Calculated properties

DFT-r2SCAN gives Cl migration by the interstitial mechanism in IrSi [Pnma] (at the highest saddle for diffusion along [010], Cl next to 3 Si and 2 Ir, host Si displaced off the lattice sites) a Bader charge on Cl of -0.88 e and a QTAIM atomic basin volume of Cl of 14.6 Å³.
PBEsol on HSE06 geometries gives Ca on Ga's site next to Mg on Ga's site in wurtzite GaN [P63mc] (charge -1, spin 1/2, about Cs symmetry, nucleus: Mg with 4 N at 2.01 to 2.09 Å, part of the defect, 2.09 Å from the atom with the most spin) (remark: the isotropic part lacks core polarization) a ²⁵Mg Fermi contact term a_iso of 2.93 MHz and an axial component b of the ²⁵Mg hyperfine tensor (A∥ = A_iso + 2b) of -0.21 MHz.
LAK ΔSCF on r2SCAN geometries gives the O atom (of those within 4 Å) whose 1s level changes most at an O vacancy (charge +2) in amorphous gallium-zinc oxide (1:1 Ga:Zn) (remark: not checked against measurements; a learned potential made the glass; without the cell's charged background, about 0.2 eV higher per unit of positive charge; most sites include a lasting rearrangement of the glass) an avg. ΔBE(O 1s) (36 sites, vs. mean O BE of the defect-free film) of 0.44 eV, a lowest O 1s core-level shift among 36 sites, relative to the mean O 1s binding energy of the defect-free film of -1.04 eV, a highest of 36 site-resolved oxygen 1s binding-energy shifts, with the oxygen mean in the defect-free film taken as zero of 1.36 eV, an average O 1s BE shift for the 12 sites with 2 Ga and 1 Zn nearest neighbors (vs. the O mean in the defect-free film) of 0.41 eV, an average O 1s BE shift for the 3 sites with 2 Ga and 2 Zn nearest neighbors (vs. the O mean in the defect-free film) of 0.50 eV and an O 1s BE shift vs. the defect-free film's O mean (average of the 5 sites with 3 Ga as bonded neighbors) of 0.95 eV.
PBEsol + Landauer transport gives the (112) symmetric tilt grain boundary about the [1-10] axis in θ-CuAl2, with Zn replacing Cu (solute coverage 1.21 atoms/nm²) (remark: the same calculation in r2SCAN missed its lab check on pure metals' clean boundaries; may include another fault beside the boundary; a lower structure may exist; may not be converged) a change in specific resistance relative to the clean grain boundary of 0.002 fΩ m², a RA product of 0.518 fΩ m², a mean reflection coefficient for electrons of 34.7 % and a ballistic Landauer conductance per unit area of 0.6706 ×10¹⁵ S/m².